Computed values

Compound	System	Method	Remark	Result
silicon (100) surface in the 2×1 reconstruction with one chlorine atom bonded to each dimer atom	surface Si atom (bonded to 2 Si, and to N of the adsorbate; 3.4 Å below the adsorbate-free surface's top heavy atom) beside reacted NF3 (split into N (on Si) and 3 × F (on Si)), surface coverage 0.85 nm⁻²	HSE06 ΔSCF on r²SCAN+rVV10 geometries	other products may be lower	core-level Si 2p3/2 binding energy (from the vacuum level of the adsorbate-free surface, calibrated to one measured line) 105.67 eV; core-level Si 2p3/2 binding-energy shift (relative to the substrate's own line) 0.60 eV
amorphous Si₃N₄ surface with 4.3 NH₂ and 4.3 NH groups per nm²	surface Si atom (bonded to 3 N, and to C of the adsorbate; 1.8 Å below the adsorbate-free surface's top heavy atom) beside reacted 3-hexyne (inserted into a surface Si-N bond), surface coverage 0.86 nm⁻²	HSE06 ΔSCF on r²SCAN+rVV10 geometries	its lab check passed, but had no case like this; one small patch, and a learned potential made the glass; the surface is metastable, as it has a lower form; other products may be lower	core-level Si 2p3/2 binding energy (from the vacuum level of the adsorbate-free surface, calibrated to one measured line) 104.89 eV; core-level Si 2p3/2 binding-energy shift (relative to the substrate's own line) -0.38 eV
4H-SiC(0001):OH (all top Si atoms singly terminated)	surface Si atom (bonded to O and 2 C, and to F of the adsorbate; 1.4 Å below the adsorbate-free surface's top heavy atom) beside reacted F2 (split into F (on Si) and HF (with H from the slab, with no bond to the surface)), surface coverage 1.02 nm⁻²	r²SCAN ΔSCF on r²SCAN+rVV10 geometries	an idealized termination; other products may be lower	core-level Si 2p3/2 binding energy (from the vacuum level of the adsorbate-free surface, calibrated to one measured line) 106.30 eV; core-level Si 2p3/2 binding-energy shift (relative to the substrate's own line) 0.97 eV; initial-state part of the Si 2p3/2 shift (relative to the substrate's own line) 0.32 eV; final-state (screening) part of the Si 2p3/2 shift (relative to the substrate's own line) 0.65 eV
amorphous SiO2 with 4.1 OH per nm²	Si atom (in ClHSi; bonded to H and Cl, and to 2 O of the surface) of the adsorbed product of the step O-H* + O-SiHCl2* → (O)2SiHCl* + HCl (earlier: SiHCl3 binds at O-H and loses Cl as HCl), coverage 0.69 per nm²	PBEsol ΔSCF on r²SCAN+rVV10 geometries	its lab check passed, but had no case like this; one small patch, and a learned potential made the glass; the surface is metastable, as it has a lower form; the product may have lower forms	core-level Si 2p3/2 binding energy (from the vacuum level of the adsorbate-free surface, calibrated to one measured line) 108.52 eV; core-level Si 2p3/2 binding-energy shift (relative to the substrate's own line) -0.06 eV
bare (010) surface of NiSi (space group Pnma, b < a and b < c)	surface Si atom (bonded to 4 Ni and Si, and to F of the adsorbate; 0.1 Å above the adsorbate-free surface's top heavy atom) beside reacted SiF4 (split into F3Si (on Si) and F (on Si)), surface coverage 0.89 nm⁻²	RPBE ΔSCF on r²SCAN+rVV10 geometries	its lab check passed, but had no case like this; the thin slab distorts; the surface is metastable, as it has a lower form; other products may be lower	core-level Si 2p3/2 binding energy (from the Fermi level, calibrated to one measured line) 100.12 eV; core-level Si 2p3/2 binding-energy shift (relative to the substrate's own line) 0.44 eV
pristine molybdenum (110) substrate	Si atom (in SiH; bonded to H, and to 4 Mo of the surface) of the adsorbed product of the step SiH2* → SiH* + H* (earlier: SiH4 dissociates at its bond to H, then the fragment gives H to the face), surface coverage 0.89 nm⁻²	RPBE ΔSCF on r²SCAN+rVV10 geometries	its lab check passed, but had no case like this; the product may have lower forms	core-level Si 2p3/2 binding energy (from the Fermi level, calibrated to one measured line) 98.67 eV
amorphous InGaZnO4 with 6.9 OH per nm²	Si atom (bonded to 3 C, and to O of the surface) of intact adsorbed SiMe3Cl, coverage 0.86 per nm²	PBEsol ΔSCF on r²SCAN+rVV10 geometries	its lab check passed, but had no case like this; one small patch, and a learned potential made the glass; the surface is metastable, as it has a lower form; partly dissociated, with a bond stretched by over 18%; at best metastable, as a reacted form is lower	core-level Si 2p3/2 binding energy (from the vacuum level of the adsorbate-free surface, calibrated to one measured line) 105.66 eV
(111) surface of iridium with 25% of its fcc hollows occupied by oxygen in a 2×2 superstructure	Si atom (bonded to 3 H and N; one of 3 alike) of intact adsorbed trisilylamine, surface coverage 0.98 nm⁻²	RPBE ΔSCF on r²SCAN+rVV10 geometries	its lab check passed, but had no case like this; at best metastable, as a reacted form is lower	core-level Si 2p3/2 binding energy (from the Fermi level, calibrated to one measured line) 100.60 eV